crystal; space group; method; remark; mixing energy relative to Rb₂LiHgF₆ and K₂LiHgF₆ in the Fm-3m structure [meV per atom]
cubic KRbLiHgF₆; F-43m; r²SCAN; doubtful: the cell and its end members may not have kept one structure; 1.451